Computed values

## D03 Fe3Ga in Fm-3m
PBEsol+DMFT results
maximum PM-phase persistent d-shell moment: 2.351 Bohr magnetons
max. instantaneous d moment: 2.630 Bohr magnetons